Simulation summary

Task: estimate the optB88-vdW//rev-vdW-DF2 result for the reaction H2* → 2 H* on Si-terminated tetragonal WSi2(112) precovered with 8.0 Cl per nm² (1.24 nm² cell) (remark: the same calculation in rev-vdW-DF2 missed its lab check on clean surfaces' barriers; the layer has a lower arrangement that the search missed; the surface itself rearranges; may include a further rebuilding of the surface; the saddle is mainly another motion than the bond's breaking; it binds differently on the clean surface).
Answer: transition-state energy relative to that on the clean surface, both referenced to the gas phase 0.04 eV

Q: What does LAK on r2SCAN geometries give for an O atom (bonded to 1 In, 1 Ga and 1 Zn; 3.25 Å from the defect) at interstitial H (charge -1; as H on metal; nearest metals Zn at 1.6 Å, In at 1.9 Å, Zn at 2.4 Å, Zn at 2.5 Å and Ga at 2.9 Å) in amorphous phase of In-Ga-Zn-O with 2:1:3 cation stoichiometry (remark: such values missed their lab check; a learned potential made the glass; usually not the lowest form at this charge)?
A: The NQCC C_Q for ¹⁷O is 4.97 MHz.

Task: estimate the HSE06-D3(BJ)//r2SCAN+rVV10 result for the reaction O-WF5* + AcOH → O-WF4(OAc)* + HF (co-reactant's ligand exchange; following O-H* + WF6 → O-WF5* + HF; the grafted W is bonded to one O of the surface) on (101)-oriented alpha-cristobalite SiO₂ with a silanol number of 4.9 OH/nm2 (all single silanols) (1.63 nm² supercell).
Answer: computed thin-slab band gap with surface states for the starting surface 4.51 eV, pre-reaction HOMO level of the slab relative to E_vac -9.41 eV, E_LUMO − E_vac of the slab before reaction -4.90 eV, computed band gap Eg of the thin slab with surface states at the transition-state geometry 4.31 eV, computed E_LUMO − E_HOMO of the thin slab after the step (surface states counted, any volatile product removed) 4.29 eV and top of the slab's occupied states referenced to vacuum after the step once any gaseous product has left -8.87 eV

Q: What does LAK on r2SCAN geometries give for an O atom (bonded to 3 Ga and 1 Zn; 2.90 Å from the defect) at interstitial H (charge -1; as a hydroxyl; nearest metals Ga at 2.4 Å, Ga at 2.5 Å, Ga at 2.6 Å, Ga at 3.0 Å and In at 3.1 Å) in amorphous phase of In-Ga-Zn-O with 1:4:1 cation stoichiometry (remark: such values missed their lab check; a learned potential made the glass; metals trap two of the electrons, and in HSE06 such forms are almost never as stable as charge +1)?
A: The NQCC C_Q for ¹⁷O is 3.61 MHz.

Task: estimate the HSE06 on r2SCAN geometries result for an O atom (bonded to 1 In, 1 Ga and 1 Zn at 1.81 to 2.12 Å) in amorphous phase of In-Ga-Zn-O with 1:2:1 cation stoichiometry (quenched structure 5, no defects) (remark: such values missed their lab check; a learned potential made the glass).
Answer: NQCC C_Q for ¹⁷O 4.22 MHz

Task: estimate the LAK on r2SCAN geometries result for an O atom (bonded to 3 In; 1.63 Å from the defect) at an O vacancy (charge +2; the missing O was bonded to 3 In; nearest metals In at 2.2 Å, In at 2.3 Å, In at 2.4 Å, In at 3.1 Å and In at 3.2 Å) in amorphous In₂O₃ (remark: such values missed their lab check; a learned potential made the glass).
Answer: NQCC C_Q for ¹⁷O 3.59 MHz

Task: estimate the r2SCAN molecular dynamics result for the recoil ejection of HfS from the surface of rearranged form of bare monoclinic HfO2(001), then modified (O replaced by S: 2.8 per nm²) (kick along the outward normal to the group HfS as a whole with ligands that it shared with its neighbours, which has 4 Hf-O, 1 Hf-S and 1 S-Hf bonds to the surface and whose Hf lies 1.16 Å below the highest atom, 1.06 nm² cell at 0 K, one trajectory after a recoil of 18.43 eV, the departing fragment being the kicked atoms with any ligands that hung on them, less any that have broken away).
Answer: height gained by the departing fragment at t = 128.03 fs 3.55 angstrom, height gained by the departing fragment at t = 161.03 fs 4.03 angstrom, height gained by the departing fragment at t = 201.88 fs 4.52 angstrom and height gained by the departing fragment at t = 247.37 fs 5.01 angstrom

Q: What does r²SCAN give for the (C_{Al}–Y_{Al}) defect complex in α-Al₂O₃ (charge -1, atom: O with 1 C at 1.47 Å, 2 Al at 1.91 to 2.10 Å and 1 Y at 2.24 Å, 1.5 Å from the defect)?
A: The ground-state Bader charge of O is -1.40 e and the Δq_Bader(O) relative to the pristine bulk is 0.27 e.